Simulation summary

When a surface Mo atom (bonded to 10 Mo, and to 2 C of the adsorbate; 0.1 Å above the adsorbate-free surface's top heavy atom; one of 2 alike) beside intact adsorbed hexafluoroacetylacetone (enol) on adsorbate-free Mo (110) facet (adsorbate coverage of 0.89 per nm²) is calculated with RPBE ΔSCF on r²SCAN+rVV10 geometries (remark: its lab check passed, but had no case like this), the binding energy of the Mo 3d5/2 photoemission line (zero at the Fermi level, calibrated using one measured line) is 227.64 eV and the Mo 3d5/2 binding energy shift relative to the substrate peak is -0.25 eV.